| Compound | Space group | System | Functional | Bond length N-Ta (at the defect) [Å] | Net spin moment [μB] |
|---|---|---|---|---|---|
| HfO2 | Pca2_1, No. 29 | complex formed by a tantalum substitutional on hafnium and a nitrogen substitutional on oxygen, C1-symmetric defect at the 4-fold O site, q = 0 | r²SCAN | 1.974 | 0 |